Computed values

Formula	Space group	System	experiment	Method	Remark	Calculated band gap [eV]
alpha-Al2O3	R-3c	on the r2SCAN structure	band gap 9.25 eV (sapphire)	r2SCAN0	-	9.45
SbTeI	C2/m, monoclinic	geometry from r2SCAN plus rVV10 nonlocal correlation	SbTeI (phase not stated): optical gap 1.28 eV (in the basal plane, light polarised E perpendicular to c)	B3LYP	it relaxed far from the starting structure	1.65